compound & system & functional & remark & result \\
\hline
the reaction Mo((CH3)3CN)2(N(CH3)2)2* → Mo((CH3)3CN)2(CH3NCH2)(N(CH3)2)* + H* on Si-terminated tetragonal MoSi2(112) precovered with 4.8 CH3 per nm² & 1.65 nm² cell & harmonic transition-state theory on RPBE//rev-vdW-DF2 & the barrier may be too high, as the path starts above the reactants' lowest state; the surface itself rearranges; the layer rearranges into a higher form than its reference, and a lower one may exist; may be too fast, as any rise to the separated fragments isn't counted; the reactant is unbound in this method, so this means little & log10 of the forward rate constant in s⁻¹ (200 °C) -17.5; log10 of the forward rate constant in s⁻¹ (300 °C) -12.4; log10 of the forward rate constant in s⁻¹ (400 °C) -8.8 \\
reaction Ru(cymene)(tmm)* + O* → Ru(cyclo[C(CH(CH3)2)CHCHC(CH2)CHCH])(tmm)* + OH* on Ru(0001) precovered with 7.5 O per nm² & 1.59 nm² cell, cymene: p-cymene, tmm: trimethylenemethane & harmonic transition-state theory on rev-vdW-DF2 & this method missed its lab check on clean surfaces' barriers; may be too fast, as any rise to the separated fragments isn't counted & log10 of the forward rate constant in s⁻¹ (200 °C, per site at unit coverages) -3.1; log10 of the forward rate constant in s⁻¹ (300 °C, per site at unit coverages) -0.5; log10 of the forward rate constant in s⁻¹ (400 °C, per site at unit coverages) 1.3 \\
loss of one F atom from adsorbed RhF₆ to the Rh(111) surface, leaving RhF₅* and F*, at a fluorine precoverage of 9.9 atoms per nm² & cell cross-section 1.01 nm^2 & harmonic transition-state theory on optB88-vdW//rev-vdW-DF2 & the same calculation in rev-vdW-DF2 missed its lab check on clean surfaces' barriers; may be too fast, as any rise to the separated fragments isn't counted & log10 of the forward rate constant in s⁻¹ (200 °C) -0.8; log10 of the forward rate constant in s⁻¹ (300 °C) 1.6; log10 of the forward rate constant in s⁻¹ (400 °C) 3.3 \\
CH₃C* → CH₃* + C* on Ir(100) & - & harmonic transition-state theory on RPBE//rev-vdW-DF2 & - & log10 of the forward rate constant in s⁻¹ (200 °C) -2.9; log10 of the forward rate constant in s⁻¹ (300 °C) -0.2; log10 of the forward rate constant in s⁻¹ (400 °C) 1.8; log10 of the backward rate constant in s⁻¹ (300 °C, per site at unit coverages) 4.2 \\
Al(CH₃)₂Cl* → Al(CH₃)Cl* + CH₃* on the (110) face of NiAl, Al/Ni-terminated, with 7.5 Cl nm⁻² preadsorbed & cell cross-section 0.94 nm^2 & harmonic transition-state theory on r²SCAN+rVV10//rev-vdW-DF2 & the same calculation in rev-vdW-DF2 missed its lab check on clean surfaces' barriers; the layer rearranges into a higher form than its reference, and a lower one may exist; an adsorbed state may be short-lived; only an estimate, as no saddle converged; may be too fast, as any rise to the separated fragments isn't counted & log10 of the forward rate constant in s⁻¹ (200 °C) 5.0; log10 of the forward rate constant in s⁻¹ (300 °C) 6.3; log10 of the forward rate constant in s⁻¹ (400 °C) 7.2 \\
the reaction HCOOH* → HCOO* + H* on Mo(321) precovered with 3.0 (CH3)3CN per nm² & 1.67 nm² cell & harmonic transition-state theory on r²SCAN+rVV10//rev-vdW-DF2 & the same calculation in rev-vdW-DF2 missed its lab check on clean surfaces' barriers; the layer rearranges into a lower form than its reference; the layer has a lower arrangement that the search missed; counts from the reactant's rearranged layer; the search may have missed a lower arrangement of the layer & log10 of the forward rate constant in s⁻¹ (200 °C) 10.3; log10 of the forward rate constant in s⁻¹ (300 °C) 10.8; log10 of the forward rate constant in s⁻¹ (400 °C) 11.2 \\
the reaction TaF5* → TaF4* + F* on Al-terminated Al3Ta(110) precovered with 3.6 CH3CH(CH2)CH3 per nm² & 1.4 nm² cell & harmonic transition-state theory on RPBE//rev-vdW-DF2 & the layer rearranges into a higher form than its reference, and a lower one may exist; an adsorbed state may be short-lived; may be too fast, as any rise to the separated fragments isn't counted; the reactant is unbound in this method, so this means little & log10 of the forward rate constant in s⁻¹ (200 °C) 11.6; log10 of the forward rate constant in s⁻¹ (300 °C) 11.8; log10 of the forward rate constant in s⁻¹ (400 °C) 12.0 \\
reaction Al(CH3)2Cl* → Al(CH3)Cl* + CH3* on Al-terminated θ-CuAl2(001) precovered with 3.8 (Cp) per nm² & cell cross-section 1.83 nm^2 & harmonic transition-state theory on optB88-vdW//rev-vdW-DF2 & the same calculation in rev-vdW-DF2 missed its lab check on clean surfaces' barriers; the surface itself rearranges; an adsorbed state may be short-lived; the barrier may be far too high, as the path may not begin at the reactant's lowest pose; the layer rearranges into a higher form than its reference, and a lower one may exist; the search may have missed a lower arrangement of the layer; may be too fast, as any rise to the separated fragments isn't counted & log10 of the forward rate constant in s⁻¹ (200 °C) -6.0; log10 of the forward rate constant in s⁻¹ (300 °C) -3.1; log10 of the forward rate constant in s⁻¹ (400 °C) -1.0 \\